DFT results

At the PET-OMAD-S (machine-learned potential) level, VMoPd (P4/nmm) shows a volume of 14.3 Å³ per atom. At the GFN1-xTB (tight binding) level, 4H-germanium (uniaxially strained by -0.8% along [11-20]) shows a calculated band gap of 0.00 eV. At the r²SCAN+D3(BJ)-ATM+SOC level, In2Al2GaP4As (Imm2) shows an energy of formation of -0.52 eV per atom. According to vdW-DF-cx, AlB2-type yttrium disilicide (+3.6% shear deformation between [0001] and [1-100]) (remark: without LO-TO splitting) has a top optical phonon of 416 cm⁻¹. According to r²SCAN-L, YAuAgAl (F-43m) has a density of states within about 0.2 eV of the Fermi level of 0.382 states/eV per atom and a mean Fermi velocity of 6.872 10⁵ m/s. According to r²SCAN+SOC, Ba2As (I4/mmm) has a density of states within about 0.4 eV of the Fermi level of 0.555 states/eV per atom. At the HSE level, SrCaSc4O8 (F-43m) (+1.5% biaxial strain in the (110) plane) shows a calculated band gap of 5.38 eV. At the r²SCAN level, BeCN2 (I-4m2) (remark: doubtful) shows a mean lattice thermal conductivity at 300 K of 59.09 W/(m K), a lattice thermal conductivity across the c axis at 300 K of 64.87 W/(m K), a lattice thermal conductivity along the c axis at 300 K of 47.54 W/(m K) and a mean lattice thermal conductivity at 300 K with a single isotope of each element of 59.24 W/(m K). According to DFT-LDA, Au2Bi2O2SSe (P4mm) has a lowest optical phonon at the zone centre (negative if imaginary) of -87.68 cm⁻¹. At the MS-PBEl level, β-Nb2N (P-31m) shows a density of states within about 0.4 eV of the Fermi level of 0.417 states/eV per atom. According to PET-OMat-S (machine-learned potential), RuPt3Ni2 (P3m1) (with the lattice vectors of RuCo3Ni2) has a lowest optical phonon at the zone centre (negative if imaginary) of 60.25 cm⁻¹. According to GGA-PBEsol, Ga4SnSb2Se (I-42m) has a lowest optical phonon at the zone centre (negative if imaginary) of 49.95 cm⁻¹.